Calculated properties

Crystal  System  Theory  Remark  Result
amorphous In-Ga-Zn oxide (In:Ga:Zn = 1:1:2)  O atom (neighbours Ga at 1.83 Å (which has 4 O), Ga at 1.84 Å (4 O), In at 2.21 Å (6 O)), defect-free, quenched sample 1, 1 eV broadening, energy scale calibrated to ZnO's measured peak  r2SCAN with a full core hole  not checked against measurements; a learned potential made the glass  X-ray absorption cross-section σ at O K-edge peak 1 of 2 1.22 Mb; σ_abs at O K-edge peak 2 of 2 0.66 Mb
SiH₃N(CH₃)₂/W(110)  -  r2SCAN+rVV10//rev-vdW-DF2  the same calculation in rev-vdW-DF2 missed its lab check on binding energies  adsorption Gibbs free energy ΔG_ads(T, p) at T = 200 °C and p = 10 Pa, harmonic approximation -2.31 eV; adsorption Gibbs free energy ΔG_ads(T, p) at T = 300 °C and p = 10 Pa, harmonic approximation -2.01 eV; adsorption Gibbs free energy ΔG_ads(T, p) at T = 400 °C and p = 10 Pa, harmonic approximation -1.71 eV
clean (101̄0)-oriented AlN surface  Cl atom (bonded to Al of the surface) of reacted SiH2Cl2 (split into ClH2Si (on Al and N) and Cl (on Al)), θ = 1.08 nm⁻²  HSE06 ΔSCF on r2SCAN+rVV10 geometries  not checked against measurements; other products may be lower  ΔBE(Cl 2p3/2) vs. Cl bonded to Si in SiH₂Cl₂(g) -2.31 eV
[Sn(OH)₂(H₂O)] dissolved in water  trig. pyramidal, 2S + 1 = 1  ωB97M-V/SMD//B3LYP-D4 with 12 explicit outer waters  -  average total IAO charge on the outer-sphere water molecules -0.12 e
the first transition state in the aqueous cleavage of the Si-N bond of Si(NH2)(OH)2-NHSiH3 (a cluster model of silicon nitride) by F⁻  3 further explicit waters, etchant at 1 mol/L, associative path; at this point: Si-F forms  B3LYP-D4/C-PCM  -  Si–N(leaving group) distance 1.721 Å; magnitude of the unstable-mode frequency 120 1/cm; forming Si–F bond distance 2.358 Å; angle between the forming bond and the leaving-group bond 78 degrees
MoOCl₄* → MoOCl₃* + Cl* on Mo(110) with 8.0 × 10¹⁴ Cl atoms/cm² present beforehand  surface cell area 1.12 nm²  optB88-vdW//rev-vdW-DF2  the same calculation in rev-vdW-DF2 missed its lab check on clean surfaces' barriers; the layer rearranges into a higher form than its reference, and a lower one may exist; only an estimate, as no saddle converged; it binds differently on the clean surface; the clean surface's value is doubtful  transition-state destabilization relative to the clean surface, both energies referenced to the gas (positive = less stable) 4.82 eV
the gas-phase dissociative ionization e⁻ + FeO → Fe⁺ + O + 2 e⁻  -  ωB97M-V//ωB97X-D3(BJ)  not checked against measurements; the double hybrid and the other functionals disagree; a ground state's spin is unsure  thermochemical threshold at 0 K 11.88 eV
reaction Ru(EtCp)(dmpd)* + O* → Ru(cyclo[C(CHCH3)CHCHCHCH])(dmpd)* + OH* on Ru(0001) precovered with 7.5 O per nm²  1.59 nm² cell, dmpd: 2,4-dimethylpentadienyl  rev-vdW-DF2  this method missed its lab check on clean surfaces' barriers; the barrier may be too high, as the path starts above the reactants' lowest state  barrier height from the separately adsorbed reactants 1.50 eV